Computed values

| compound | space group | system | theory | remark | result |
|---|---|---|---|---|---|
| quartz (silica) | P3221 | substitutional vanadium impurity at the Si site, charge 0, spin 1/2, about C2 symmetry, nucleus: Si with 4 O at 1.61 to 1.62 Å, 3.18 Å from the atom with the most spin, mean of 2 alike | r²SCAN on HSE06 geometries | - | Voronoi spin population of the atom 0.004 electrons |
| molybdenum thermal ALD on the Mo(110) surface by alternating Mo(CO)6 and N2O pulses | - | doses: 10 Pa for 2 s then 100 Pa for 10 s, with 5 s purges | a mean-field microkinetic model on RPBE//rev-vdW-DF2 (worse than guessing on published processes) | this model missed its lab check; the model has no sink for the precursor's carbon, so any that stays limits growth; saturation is unsure, as dense layers rebuild the surface; unlimited, CVD-like growth from an endless supply of gas, with solid Mo4O11 favoured | net Mo growth per cycle at 100 °C 480 atoms/nm² |
| fluorinated bixbyite In2O3(111), with 3.4 bridging F per nm² | - | etch step *InF2 + HF(g) → *InF2-F + H (on 1 O) (HF splitting its H-F bond), 1.78 nm² cell | HSE06-D3(BJ)//r²SCAN+rVV10 | - | calculated pre-reaction bandgap of the thin slab with surface states 2.70 eV; E_HOMO − E_vac of the slab before reaction -7.98 eV; slab LUMO energy vs. vacuum before the reaction step -5.27 eV; calculated band gap of the thin slab with adsorbed products, including surface states 2.72 eV |
| Si(100)-(2×1), with one Cl on each dimer atom | - | one impact of a neutral 5 eV H atom, incident along the normal, on a line that passes 1.91 Å from Si 1.2 Å below the top and 0.14 Å from Si 2.5 Å below the top, slab at 0 K, at the moment of the greatest force on the projectile | RPBE on r²SCAN geometries | not checked against measurements; one trajectory, not a mean | potential energy change ΔE_pot from the resting slab and far-off projectile 4.94 eV |
| aqueous [Ca(C5H7O2)(H2O)5]⁺ | - | pentagonal bipyramidal, singlet, ligand bound by 2 carbonyl O; ligand, in any protonation state: acetylacetonate | ωB97M-V/SMD//B3LYP-D4 with no outer waters | - | Wiberg bond order from Ca to the ligand's carbonyl O 0.07; lowest Ca–OH2 Wiberg bond index 0.05; maximum Ca–OH₂ Wiberg bond index 0.06 |
| amorphous InGaZnO4 | - | In atom (bonded to 5 O; 2.85 Å from the defect) at an O vacancy holding one H (charge +1; as H on metal; the missing O was bonded to 2 Ga and 1 Zn; nearest metals Ga at 1.8 Å, Zn at 2.0 Å, Ga at 2.8 Å, In at 2.9 Å and In at 3.4 Å) | r²SCAN | such values missed their lab check, which had only other elements; a learned potential made the glass; includes a lasting rearrangement of the glass | ¹¹⁵In nuclear quadrupole coupling constant (C_Q) -231 MHz; asymmetry parameter η of the electric field gradient tensor 0.33 |
| beta-ditantalum hydride | C222 | r2SCAN-relaxed structure, a < b < c | HSE | - | resistivity–mean free path product for transport along a, constant-λ approximation 8.27 ×10⁻¹⁶ Ω m²; product of bulk resistivity and electron mean free path for current along b, with constant mean free path 10.1 ×10⁻¹⁶ Ω m²; product of bulk resistivity and electron mean free path for current along c, with constant mean free path 10.2 ×10⁻¹⁶ Ω m²; ρλ (constant λ, from direction-averaged σ) 9.45 ×10⁻¹⁶ Ω m² |
| surface-bound MoF4 on silicon-terminated tetragonal MoSi2(112) | - | - | detailed balance with unit sticking on rev-vdW-DF2 | this method missed its lab check on binding energies; some starts fell apart, so it may be short-lived | lg(k_des/s⁻¹) at T = 200 °C -12.3; lg(k_des/s⁻¹) at T = 300 °C -7.0; lg(k_des/s⁻¹) at T = 400 °C -3.2 |
| bare tetragonal W2N(001), of the β-Mo2N type | - | surface W atom (bonded to 3 N; 2.2 Å below the surface's top heavy atom; one of 16 alike) | r²SCAN ΔSCF on r²SCAN+rVV10 geometries | its lab check passed, but had no case like this; the surface is metastable, as it has a lower form | ΔE_B(W 4f7/2) relative to the substrate line -0.17 eV; W 4f7/2 BE shift from the substrate line (initial-state part only) -0.17 eV; final-state term of ΔE_B(W 4f7/2) relative to the substrate peak 0.00 eV |
| gaseous BH2(CF3)⁻ | - | doublet, anion of: (trifluoromethyl)borane | ωB97X-D3(BJ) | - | distance from central B to ligand H 1.207 Å; B–C separation 1.590 Å; C–B–H angle 117 °; angle between two B–H bonds 122 ° |
| perovskite SrTiO3 with 1 Zn_Ti and 2 Ta_Ti substitutions in 8 formula units | - | lowest-energy config. found, stress = 0, SG P1, pseudocubic a ≤ b ≤ c | LDA | not checked against measurements; its symmetry isn't settled | unit-cell edge length a 3.868 Å; b-axis lattice constant 3.870 Å; unit-cell dimension c 3.934 Å; V/Z 58.89 Å^3; average cation–anion–cation bond angle between linked octahedra 168.8 °; max. cell-angle deviation from 90° 0.1 ° |
| the gas-phase insertion MoO2Cl2 + SiF2 → MoO2(SiClF2)Cl | - | - | PW6B95-D3(BJ)//ωB97X-D3(BJ) | the same calculation in ωB97M-V missed its lab check on activation energies; a lower saddle may exist | enthalpy barrier at 298 K with respect to the free reactants on the singlet potential energy surface -2.1 kJ/mol |